Simulation summary

bixbyite indium(III) oxide in Ia-3, cubic, C-on-O substitution paired with a C-on-O substitution (C<sub>O</sub>–C<sub>O</sub>), charge +2, atom: O with 4 In at 2.10 to 2.28 Å, 3.3 Å from the defect; r²SCAN; ground-state partial charge on oxygen from Bader analysis: -1.27 e; change in O Bader charge relative to the perfect crystal: 0.02 e
(111)-oriented CoSi<sub>2</sub> with a bare surface ending in the atomic planes Si, Co, Si, O atom (in OH; bonded to H, and to Si of the surface) of reacted HCOOH (split into OH (on Si) and CHO (on Co and Si)), adsorbed at an areal density of 0.91/nm²; r²SCAN on r²SCAN+rVV10 geometries (remark: other products may be lower); initial-state Bader charge of O (no core hole): -1.43 e; Bader charge on core-ionised O, counting the hole's positive charge: -0.91 e; extra electrons in the adsorbate's Bader volumes with the core hole relative to the ground state (overestimate of charge transfer): 0.39
β-Ga2O3 in C2/m, interstitial Li, charge +1, atom: O with 1 Li at 1.75 Å and 3 Ga at 1.89 to 1.99 Å, 1.8 Å from the defect; r²SCAN; ground-state partial charge on oxygen from Bader analysis: -1.35 e; change in O Bader charge relative to the perfect crystal: -0.05 e
α-aluminum oxide, Li-on-Al substitution (Li<sub>Al</sub>), charge -2, atom: O with 3 Al at 1.79 to 1.87 Å and 1 Li at 1.92 Å, 1.9 Å from the defect; r²SCAN; ground-state partial charge on oxygen from Bader analysis: -1.65 e; change in O Bader charge relative to the perfect crystal: 0.02 e
clean Cu(111) surface, O atom (in CO; bonded to C) of reacted Cr(CO)6 (split into C5CrO5 (on Cu) and CO (on Cu)), adsorbed at an areal density of 1.14/nm²; r²SCAN on r²SCAN+rVV10 geometries (remark: other products may be lower); initial-state Bader charge of O (no core hole): -1.09 e; Bader charge on core-ionised O, counting the hole's positive charge: -0.71 e; extra electrons in the adsorbate's Bader volumes with the core hole relative to the ground state (overestimate of charge transfer): 1.03
clean RuAl(110) surface, O atom (bonded to C; one of 2 alike) of intact adsorbed W(CO)6, adsorbed at an areal density of 1.00/nm²; r²SCAN on r²SCAN+rVV10 geometries (remark: at best metastable, as a reacted form is lower; a charge-transfer final state, so the main line may lie higher); Bader charge on core-ionised O, counting the hole's positive charge: -0.72 e; extra electrons in the adsorbate's Bader volumes with the core hole relative to the ground state (overestimate of charge transfer): 0.87
alpha-quartz silicon dioxide, Bi-on-Si substitution (Bi<sub>Si</sub>), charge +1, atom: O with 1 Si at 1.67 Å and 1 Bi at 1.97 Å, 2.0 Å from the defect; r²SCAN; ground-state partial charge on oxygen from Bader analysis: -1.25 e
HZO (HfZrO<sub>4</sub>) in Pc, monoclinic, Al-on-Hf substitution (Al<sub>Hf</sub>), polar orthorhombic phase, Hf and Zr in alternate (001) planes, charge -1, atom: O with 1 Al at 2.04 Å, 2 Zr at 2.10 to 2.26 Å and 1 Hf at 2.33 Å, 2.0 Å from the defect; r²SCAN; ground-state partial charge on oxygen from Bader analysis: -1.42 e; change in O Bader charge relative to the perfect crystal: -0.08 e
amorphous Si<sub>3</sub>N<sub>4</sub> bearing 4.3 NH<sub>2</sub> groups and 4.3 NH groups per square nanometer, O atom (bonded to C and Hf, and to Si of the surface) of intact adsorbed Hf(OMe)4, adsorbed at an areal density of 0.86/nm²; r²SCAN on r²SCAN+rVV10 geometries (remark: one small patch, and a learned potential made the glass; the surface is metastable, as it has a lower form); initial-state Bader charge of O (no core hole): -1.35 e; Bader charge on core-ionised O, counting the hole's positive charge: -0.80 e; extra electrons in the adsorbate's Bader volumes with the core hole relative to the ground state (overestimate of charge transfer): 0.16
clean Mo(110) surface, O atom (bonded to C, and to 2 Mo of the surface; one of 2 alike) of intact adsorbed W(CO)6, adsorbed at an areal density of 0.89/nm²; r²SCAN on r²SCAN+rVV10 geometries (remark: partly dissociated, with a bond stretched by over 18%); initial-state Bader charge of O (no core hole): -1.13 e; Bader charge on core-ionised O, counting the hole's positive charge: -0.76 e; extra electrons in the adsorbate's Bader volumes with the core hole relative to the ground state (overestimate of charge transfer): 0.81
disilicon dinitride oxide (Si<sub>2</sub>N<sub>2</sub>O) in Cmc2<sub>1</sub>, orthorhombic, O-on-N antisite paired with a F-on-O substitution (O<sub>N</sub>–F<sub>O</sub>), charge 0, atom: O with 2 Si at 1.65 to 1.66 Å, part of the defect; r²SCAN; ground-state partial charge on oxygen from Bader analysis: -1.63 e; change in O Bader charge relative to the perfect crystal: 0.01 e
monoclinic HfO2 in P21/c, Al on Hf's site next to Sn on Hf's site, charge -3; r²SCAN; Bader atomic charge at a single O site (distance to defect centre: 4.4 Å): -1.34 e
(OH + H)/Si(100)-(2×1) (one pair per dimer, all OH on one side of the row), O atom (bonded to C and Al; accepting an H bond from O) of intact adsorbed AlMe2(OiPr), adsorbed at an areal density of 0.85/nm²; r²SCAN on r²SCAN+rVV10 geometries; initial-state Bader charge of O (no core hole): -1.38 e; Bader charge on core-ionised O, counting the hole's positive charge: -0.79 e; extra electrons in the adsorbate's Bader volumes with the core hole relative to the ground state (overestimate of charge transfer): 0.12
InGaZnO4 in P2/m, P on O's site, Ga and Zn ordered in rows, charge +1, on the O site with 2 Ga at 1.90 Å and 2 Zn at 1.99 to 2.34 Å; r²SCAN; Bader atomic charge at a single O site (distance to defect centre: 1.7 Å): -1.40 e; Bader atomic charge at a single Zn site (distance to defect centre: 2.1 Å): 1.09 e; average partial charge from Bader analysis of 2 gallium atoms 2.3 Å away from the defect center: 1.67 e; average partial charge from Bader analysis of 2 oxygen atoms 2.9 Å away from the defect center: -1.30 e; Bader atomic charge at a single Zn site (distance to defect centre: 3.1 Å): 1.30 e; Bader atomic charge at a single In site (distance to defect centre: 3.1 Å): 1.94 e
added oxygen atom in amorphous Mo<sub>2</sub>C, 2.03, 2.05, 2.09 and 2.10 Å from four nearby molybdenum atoms, at one cell's lowest-energy site; r²SCAN (remark: a learned potential made the glass); AIM charge of O: -1.17 e; O partial volume (approx.): 5.0 Å^3; maximum host-atom displacement d<sub>max</sub> (found for molybdenum): 0.21 Å
orthorhombic Hf0.5Zr0.5O2 between W(001) electrodes with 6.0 more O per nm², O atom (bonded to 2 Hf at 2.13 to 2.18 Å and 2 Zr at 2.25 to 2.30 Å; 4.1 Å into the orthorhombic Hf0.5Zr0.5O2 from the electrode's outer plane that the polarization points towards) in a stack; r²SCAN (remark: one small model of the interface; the stack has a lower, rebuilt form); ground-state atoms-in-molecules (AIM) charge on O: -1.36 e; on-site electron population difference, core-hole state minus ground state, in bands within ~1 eV of E<sub>F</sub>: 0.00
clean W(110) surface, O atom (in Cl2MoO; bonded to Mo, and to W of the surface) of the adsorbed product of the step MoO2Cl2 → MoOCl2* + O*, adsorbed at an areal density of 0.88/nm²; r²SCAN on r²SCAN+rVV10 geometries (remark: the product may have lower forms); initial-state Bader charge of O (no core hole): -1.03 e; Bader charge on core-ionised O, counting the hole's positive charge: -0.72 e; extra electrons in the adsorbate's Bader volumes with the core hole relative to the ground state (overestimate of charge transfer): 0.83
hydroxyl-terminated hexagonal La<sub>2</sub>O<sub>3</sub>(0001) with a surface OH density of 10.0 nm⁻², surface O atom (bonded to H and 2 La, and to Hf of the adsorbate; level with the adsorbate-free surface's top heavy atom) beside the adsorbed product of the step O-H* + O-Hf(NEtMe)3* → (O)2Hf(NEtMe)2* + HNEtMe (earlier: Hf(NEtMe)4 binds at O-H and loses NEtMe as HNEtMe), adsorbed at an areal density of 0.83/nm²; r²SCAN on r²SCAN+rVV10 geometries (remark: one of several forms of this termination; the surface is metastable, as it has a lower form; the product may have lower forms; a little less sure, as it converged slowly); Bader charge on core-ionised O, counting the hole's positive charge: -0.83 e
Ru(0001), with a quarter layer of O in hcp hollows (2×2), surface O atom (bonded to 2 Ru, and to C of the adsorbate; 0.5 Å above the adsorbate-free surface's top heavy atom) beside intact adsorbed hexafluorobutadiene, coverage 0.99 per nm²; r²SCAN on r²SCAN+rVV10 geometries (remark: at best metastable, as a reacted form is lower; a bond of the surface opens); initial-state Bader charge of O (no core hole): -1.14 e; Bader charge on core-ionised O, counting the hole's positive charge: -0.73 e
monoclinic ZrO2 in P21/c, F on O's site next to Ge on Zr's site, charge +1, on the O site with 3 Zr at 2.05 to 2.16 Å; r²SCAN; average partial charge from Bader analysis of 2 oxygen atoms 2.0 Å away from the defect center: -1.29 e; Bader atomic charge at a single O site (distance to defect centre: 2.2 Å): -1.33 e; Bader atomic charge at a single O site (distance to defect centre: 2.4 Å): -1.32 e; Bader atomic charge at a single O site (distance to defect centre: 2.5 Å): -1.29 e; Bader atomic charge at a single Zr site (distance to defect centre: 3.0 Å): 2.68 e; Bader atomic charge at a single O site (distance to defect centre: 3.1 Å): -1.36 e
clean (10-10) surface of wurtzite ZnO, surface O atom (bonded to 3 Zn; level with the surface's top heavy atom; one of 8 alike); r²SCAN on r²SCAN+rVV10 geometries; initial-state Bader charge of O (no core hole): -1.22 e; Bader charge on core-ionised O, counting the hole's positive charge: -0.76 e
Pt(111)/amorphous HfO<sub>2</sub>/Pt(111) stack, O atom (bonded to 4 Hf at 2.12 to 2.25 Å; 5.2 Å into the amorphous HfO2 from the electrode's outer plane) in a stack; r²SCAN (remark: one small model of the interface; the stack has a lower, rebuilt form); ground-state atoms-in-molecules (AIM) charge on O: -1.35 e; on-site electron population difference, core-hole state minus ground state, in bands within ~1 eV of E<sub>F</sub>: 0.00
clean AlN(10-10) surface, O atom (bonded to Mo, and to Al of the surface) of intact adsorbed MoO2Cl2, adsorbed at an areal density of 1.08/nm²; r²SCAN on r²SCAN+rVV10 geometries (remark: partly dissociated, with a bond stretched by over 18%; at best metastable, as a reacted form is lower; less sure, as electrons probably drifted into a level that the hole pulls down); Bader charge on core-ionised O, counting the hole's positive charge: -0.73 e; extra electrons in the adsorbate's Bader volumes with the core hole relative to the ground state (overestimate of charge transfer): 0.34
TiN(001)/monoclinic HfO<sub>2</sub>(010)/TiN(001) capacitor, O atom (bonded to 2 Hf at 1.96 to 2.00 Å and 1 Ti at 2.05 Å; 2.9 Å from the defect's centre; 2.0 Å into the monoclinic HfO2(010) from the electrode's outer plane) at O on N's site (in the electrode's outer plane) in a stack; r²SCAN (remark: one small model of the interface; the stack has a lower, rebuilt form); ground-state atoms-in-molecules (AIM) charge on O: -1.31 e; on-site electron population difference, core-hole state minus ground state, in bands within ~1 eV of E<sub>F</sub>: -0.01
nickel (Ni) in Fm-3m, cubic, O interstitial defect (O<sub>i</sub>), FM, lowest-energy site, O coordinated by 6 Ni; RPBE; partial charge on oxygen from Bader analysis: -1.03 e; V<sub>Bader</sub>(O): 7.5 Å^3; local magnetic moment on O: 0.16 μB; defect-induced change in the total magnetic moment: -0.5 μB
SiC in F-43m, O on C's site at the coherent twin boundary on (111), a rotation twin, charge 0; r²SCAN (remark: the charge may not stay on the guest); Bader charge of O at the site nearest the fault plane: -1.72 e; nearest-neighbor distance of O on the site nearest the fault plane: 1.857 Å; Q<sub>Bader</sub>(O), far from the fault: -1.72 e; shortest interatomic distance to O at a site far from the fault: 1.873 Å; ΔV<sub>rel</sub> at a site remote from the fault plane: 0.4 Å^3
bare Rh(111), O atom (bonded to N) of intact adsorbed NO, coverage 1.01 per nm²; r²SCAN on r²SCAN+rVV10 geometries; initial-state Bader charge of O (no core hole): -0.44 e; Bader charge on core-ionised O, counting the hole's positive charge: -0.44 e; extra electrons in the adsorbate's Bader volumes with the core hole relative to the ground state (overestimate of charge transfer): 0.95
zircon-type hafnium orthosilicate, B-on-Si substitution (B<sub>Si</sub>), net charge -1 e; r²SCAN; average partial charge from Bader analysis of 2 oxygen atoms 5.0 Å away from the defect center: -1.49 e
alpha-stannous oxide in P4/nmm, tetragonal, oxygen divacancy (V<sub>O</sub>–V<sub>O</sub>), net charge 0 e; r²SCAN (remark: the vacancy's electrons may be shared out unevenly); average partial charge from Bader analysis of 2 oxygen atoms 4.9 Å away from the defect center: -1.31 e
tetragonal SrTiO3 in I4/mcm, vacancy of Sr, charge -2, atom: O with 2 Ti at 1.91 to 1.95 Å and 3 Sr at 2.61 to 2.78 Å, 2.9 Å from the defect; r²SCAN; ground-state partial charge on oxygen from Bader analysis: -1.27 e; change in O Bader charge relative to the perfect crystal: 0.04 e